Simulation summary

## Sc4HfN4 [#12]
r2SCAN, for its lowest face results
surface energy: 1.45 J/m²
work function: 2.47 eV

## Tb2Pt6Al [#12]
r2SCAN+rVV10, for its lowest face results
surface energy: 1.23 J/m²
work function: 4.68 eV

## HfZr5N5 [#12]
r2SCAN, for its lowest face results
surface energy: 1.65 J/m²
work function: 2.56 eV

## Y2Fe2Ga2C [#12]
r2SCAN, for its lowest face results
surface energy: 1.26 J/m²
work function: 3.47 eV

## MnGe2Te4 [#166]
r2SCAN+rVV10, for its lowest face results
surface energy: 0.17 J/m²
work function: 4.84 eV

## Ti3VC4 [#65]
r2SCAN, for its lowest face results
surface energy: 1.56 J/m²
work function: 4.15 eV

## BaMn2P2 [I4/mmm]
r2SCAN, for its lowest face results
surface energy: 0.70 J/m²
ionisation energy of the face: 1.17 eV

## Zr2Al3C4 [#194]
r2SCAN, for its lowest face results
surface energy: 1.71 J/m²
work function: 3.59 eV

## Sr5Si2P [#140]
r2SCAN+rVV10, for its lowest face results
surface energy: 0.59 J/m²
work function: 3.11 eV

## Y2AuGe [#38]
r2SCAN, for its lowest face results
surface energy: 0.94 J/m²
work function: 2.80 eV

## Y3Fe2Si3 [#63]
r2SCAN, for its lowest face results
surface energy: 1.05 J/m²
work function: 2.81 eV

## Hf5Al3 [#193]
r2SCAN+rVV10, for its lowest face results
surface energy: 2.11 J/m²
work function: 4.09 eV

## Sc5Zr4N10 [C2/m]
r2SCAN, for its lowest face results
surface energy: 1.31 J/m²
work function: 2.84 eV

## La2MgGeO6 [#148]
r2SCAN, for its lowest face results
surface energy: 1.22 J/m²
ionisation energy of the face: 6.32 eV

## GdRu2Si [Cmcm]
r2SCAN, for its lowest face results
surface energy: 1.68 J/m²
work function: 4.05 eV

## Li2Rh2C [#123]
r2SCAN+rVV10, for its lowest face results
surface energy: 1.04 J/m²
work function: 2.02 eV